DFT results

Calculations on the aqueous acid–base equilibrium [Hf(C$_6$H$_4$O$_2$)(OH)$_2$(H$_2$O)$_2$] ⇌ H⁺ + [Hf(C$_6$H$_4$O$_2$)(OH)$_3$(H$_2$O)]⁻ (ligand, in any protonation state: catecholate) with ωB97M-V/SMD//B3LYP-D4 with 12 explicit outer waters (remark: this method missed its lab check; the method's mean absolute error on like measurements is 1.6 log units) yield a pKa at 25 °C of 5.5 and a standard Gibbs energy of reaction at 25 °C of 31.5 kJ/mol.
Calculations on the deprotonation of aqueous [Cr(NH$_3$)$_4$(H$_2$O)$_2$]³⁺ to give [Cr(NH$_3$)$_4$(OH)(H$_2$O)]²⁺ and H⁺ with r2SCAN-D4/SMD//B3LYP-D4 with 12 explicit outer waters (remark: the same calculation in ωB97M-V/SMD missed its lab check; the method's mean absolute error on like measurements is 2.6 log units) yield a pKa at 25 °C of 0.0.
With PBE0-D3(BJ)/SMD//B3LYP-D4 with 12 explicit outer waters, we obtain for the deprotonation of aqueous [Co(C$_3$H$_4$N$_2$)(H$_2$O)$_5$]³⁺ to give [Co(C$_3$H$_3$N$_2$)(H$_2$O)$_5$]²⁺ and H⁺ (ligand, in any protonation state: imidazole) (remark: the same calculation in ωB97M-V/SMD missed its lab check; the method's mean absolute error on like measurements is 2.2 log units; a ligand is largely a radical, so the oxidation state is only formal; a species may have a lower form) a pKa at 25 °C of -5.1.
Calculations on the aqueous equilibrium [Ga(C2H4NO2)(H2O)4]²⁺ ⇌ [Ga(C2H4NO2)(OH)(H2O)3]⁺ + H⁺ (ligand, in any protonation state: glycinate) with ωB97M-V/SMD//B3LYP-D4 with 12 explicit outer waters (remark: this method missed its lab check; the method's mean absolute error on like measurements is 1.6 log units) yield a pKa at 25 °C of 1.3 and a standard Gibbs energy of reaction at 25 °C of 7.7 kJ/mol.